DFT results

r2SCAN+rVV10 gives the band of the Si-H stretch of SiH2 bonded to two Si (4 modes per cell) at the reacting site before the step H* + H* → H2(g) (with one atom from each of two neighbouring top atoms that aren't dimerised (SiH-H and SiH-H); each site atom also has an outer H) on (2×1) phase of H-covered Si(001) (in-plane cell area of 2.4 nm²) a mean bond length ⟨r⟩ of the stretching bonds of 1.490 Å and an interatomic force constant along the bond axis, from the Cartesian Hessian of 16.1 eV/Å².